Simulation summary

* Cs4FeO3 (space group P-1): r2SCAN+U+rVV10 and HSE06 ε_inf 3.47, ionic contribution to the dielectric constant 6.91, RI 1.86, optical birefringence 0.032, optical reflectivity at photon energies below E_g 0.091, optical polarizability 22.3 Å³ per formula unit
* Ca2O8Pd3 (space group R-3m): HSE06 ε_inf 5.70, RI 2.39, optical birefringence 0.656, optical reflectivity at photon energies below E_g 0.168, optical polarizability 24.4 Å³ per formula unit
* Na2Se3Zr (space group C2/m): r²SCAN ε_inf 6.51, ionic contribution to the dielectric constant 13.2, RI 2.55, optical birefringence 0.438, optical reflectivity at photon energies below E_g 0.191, optical polarizability 22.2 Å³ per formula unit
* MoSb4O12 (space group I4/mmm): HSE06 ε_inf 4.20, RI 2.05, optical birefringence 0.131, optical reflectivity at photon energies below E_g 0.118, optical polarizability 26.3 Å³ per formula unit
* CaCr2O8Sr (space group I-4m2): r²SCAN ε_inf 3.28, ionic contribution to the dielectric constant 4.78, RI 1.81, optical birefringence 0.107, optical reflectivity at photon energies below E_g 0.083, optical polarizability 18.0 Å³ per formula unit
* NaClO3 (space group P213): HSE06 ε_inf 2.27, RI 1.51, optical birefringence 0.000, optical reflectivity at photon energies below E_g 0.041, optical polarizability 4.96 Å³ per formula unit; vs experiment: electronic permittivity = 2.26 (square of refractive index, labelled sodium D line), refractive index = 1.5151 (G0_3, at 589 nm)
* BiO7Y3 (space group P-1): HSE06 ε_inf 4.16, RI 2.04, optical birefringence 0.065, optical reflectivity at photon energies below E_g 0.117, optical polarizability 18.6 Å³ per formula unit
* double perovskite MgO6Sr2W (space group I4/m): HSE06 ε_inf 3.87, RI 1.97, optical birefringence 0.010, optical reflectivity at photon energies below E_g 0.106, optical polarizability 14.4 Å³ per formula unit
* BaLa2Fe2O7 (space group I4/mmm): HSE06 ε_inf 4.96, RI 2.23, optical birefringence 0.031, optical reflectivity at photon energies below E_g 0.144, optical polarizability 21.9 Å³ per formula unit
* AgScHfS4 (space group Imma): HSE06 ε_inf 6.76, RI 2.60, optical birefringence 0.075, optical reflectivity at photon energies below E_g 0.197, optical polarizability 24.0 Å³ per formula unit
* Co2GaSbTa2 (space group I-42d): r²SCAN ε_inf 19.2, ionic contribution to the dielectric constant 9.86, RI 4.38, optical birefringence 0.004, optical reflectivity at photon energies below E_g 0.395, optical polarizability 20.0 Å³ per formula unit
* low-temperature monoclinic BaBiO3 (space group P21/c): r²SCAN ε_inf 8.38, ionic contribution to the dielectric constant 26.0, RI 2.89, optical birefringence 0.105, optical reflectivity at photon energies below E_g 0.237, optical polarizability 14.1 Å³ per formula unit; vs experiment: BaBiO3 (C2/m): electronic permittivity = 5.7
* Ga9O2S13Tl3 (space group P-6): r²SCAN ε_inf 5.49, ionic contribution to the dielectric constant 16.0, RI 2.34, optical birefringence 0.012, optical reflectivity at photon energies below E_g 0.161, optical polarizability 85.7 Å³ per formula unit
* Sr2Ca2Sb2O (space group I4/mmm): r2SCAN and r2SCAN+rVV10 ε_inf 7.40, ionic contribution to the dielectric constant 9.74, RI 2.72, optical birefringence 0.124, optical reflectivity at photon energies below E_g 0.214, optical polarizability 31.2 Å³ per formula unit
* B4H16NaSc (space group Cmcm): r²SCAN (remark: has imaginary modes) ε_inf 2.50, RI 1.58, optical birefringence 0.010, optical reflectivity at photon energies below E_g 0.051, optical polarizability 17.0 Å³ per formula unit, ω_LO,max 2597 cm-1
* La2MgO6Si (space group R-3): r²SCAN ε_inf 4.36, ionic contribution to the dielectric constant 20.3, RI 2.09, optical birefringence 0.017, optical reflectivity at photon energies below E_g 0.124, optical polarizability 14.0 Å³ per formula unit
* Gd5La3O12 (space group I212121): r2SCAN and HSE06 ε_inf 3.74, ionic contribution to the dielectric constant 12.2, RI 1.93, optical birefringence 0.004, optical reflectivity at photon energies below E_g 0.101, optical polarizability 38.1 Å³ per formula unit
* FO3V2 (space group Cmcm): HSE06 ε_inf 5.03, RI 2.24, optical birefringence 0.132, optical reflectivity at photon energies below E_g 0.147, optical polarizability 8.88 Å³ per formula unit
* AlSiP (space group P3m1): r²SCAN ε_inf 8.94, ionic contribution to the dielectric constant 1.46, RI 2.99, optical birefringence 0.003, optical reflectivity at photon energies below E_g 0.249, optical polarizability 10.7 Å³ per formula unit
* YInGeS4 (space group P21): r2SCAN and r2SCAN+rVV10 ε_inf 6.56, ionic contribution to the dielectric constant 12.3, RI 2.56, optical birefringence 0.161, optical reflectivity at photon energies below E_g 0.192, optical polarizability 26.5 Å³ per formula unit
* BiInS5Sn2 (space group Cmc21): HSE06 ε_inf 10.3, RI 3.21, optical birefringence 0.337, optical reflectivity at photon energies below E_g 0.275, optical polarizability 40.4 Å³ per formula unit
* GaInN2 (space group Pmc21): HSE06 ε_inf 5.97, RI 2.44, optical birefringence 0.038, optical reflectivity at photon energies below E_g 0.176, optical polarizability 7.94 Å³ per formula unit
* Ca2LaN4Ta (space group Pmn21): HSE06 ε_inf 5.03, RI 2.24, optical birefringence 0.114, optical reflectivity at photon energies below E_g 0.147, optical polarizability 19.3 Å³ per formula unit
* MnTe3Zr (space group P21/m): HSE06 ε_inf 15.4, RI 3.92, optical birefringence 0.450, optical reflectivity at photon energies below E_g 0.353, optical polarizability 26.4 Å³ per formula unit